formula; space group; case; method; result
wolframite-type scandium orthotantalate(010) surface; -; -; the study of adsorption in HSE06+D4 (starting from r2SCAN's structures); HSE06-D4 adsorption energy of OH 1.98 eV
ZnNiTe3O8; C2; (111) surface; the study of adsorption in HSE06+D4 (starting from r2SCAN's structures); HSE06-D4 adsorption energy of OH 1.571 eV
Zn4O(AsO4)2; P21/c; (11-1) surface; the study of adsorption in HSE06+D4 (starting from r2SCAN's structures); HSE06-D4 adsorption energy of OH 2.19 eV
CaPd4P3; P4/mmm; (102) surface; the study of adsorption in HSE06+D4 (starting from r2SCAN's structures); "HSE06-D4 adsorption energy of OH -0.73 eV; ΔE_O* (HSE06+D4) -1.28 eV; ΔΔE_ads(O − OH) with the D4-corrected HSE06 hybrid functional -0.55 eV"
ZrNiGe; Pnma; (210) surface; the study of adsorption in HSE06+D4 (starting from r2SCAN's structures); HSE06-D4 adsorption energy of OH -1.245 eV
schiavinatoite (NbBO4); -; (101) surface; the study of adsorption in HSE06+D4 (starting from r2SCAN's structures); HSE06-D4 adsorption energy of OH 2.216 eV
Chevrel-phase Mo3Se4(10-11) surface; -; -; the study of adsorption in HSE06+D4 (starting from r2SCAN+rVV10's structures); "HSE06-D4 adsorption energy of OH 0.11 eV; ΔE_O* (HSE06+D4) 0.70 eV; ΔΔE_ads(O − OH) with the D4-corrected HSE06 hybrid functional 0.59 eV"
NaBi2FeO6(102) surface; P21; slab: large; the study of adsorption in HSE06+D4 (starting from r2SCAN's structures); HSE06-D4 adsorption energy of OH 1.25 eV
fergusonite dysprosium orthoniobate(010) surface; -; -; the study of adsorption in HSE06+D4 (starting from r2SCAN's structures); HSE06-D4 adsorption energy of OH 2.106 eV
YPd2Zn9(110) surface; I41/amd; -; the study of adsorption in HSE06+D4 (starting from r2SCAN's structures); "HSE06-D4 adsorption energy of OH -1.38 eV; ΔE_Cl* (HSE06+D4) -2.13 eV; ΔΔE_ads(Cl − OH) with the D4-corrected HSE06 hybrid functional -0.75 eV"
PrNi3Sb2(100) surface; C2/m; -; the study of adsorption in HSE06+D4 (starting from r2SCAN's structures); "HSE06-D4 adsorption energy of OH -1.46 eV; ΔE_Cl* (HSE06+D4) -2.40 eV; ΔΔE_ads(Cl − OH) with the D4-corrected HSE06 hybrid functional -0.94 eV"
Bi3RuO7(011) surface; C2221; -; the study of adsorption in HSE06+D4 (starting from r2SCAN's structures); HSE06-D4 adsorption energy of OH 0.20 eV
monoclinic aluminum orthoniobate(001) surface; C2/m; -; the study of adsorption in HSE06+D4 (starting from r2SCAN's structures); HSE06-D4 adsorption energy of OH 1.84 eV
Sm3Ni6Sb5(011) surface; Pmmn; -; the study of adsorption in HSE06+D4 (starting from r2SCAN's structures); "HSE06-D4 adsorption energy of OH -1.29 eV; ΔE_Cl* (HSE06+D4) -2.02 eV; ΔΔE_ads(Cl − OH) with the D4-corrected HSE06 hybrid functional -0.73 eV"
hexagonal lanthanum sesquioxide(01-11) surface; P-3m1; -; the study of adsorption in HSE06+D4 (starting from r2SCAN's structures); HSE06-D4 adsorption energy of OH 1.13 eV
La2Ni2Cd(010) surface; Cmmm; -; the study of adsorption in HSE06+D4 (starting from r2SCAN's structures); "HSE06-D4 adsorption energy of OH -1.76 eV; ΔE_Cl* (HSE06+D4) -2.78 eV; ΔΔE_ads(Cl − OH) with the D4-corrected HSE06 hybrid functional -1.02 eV"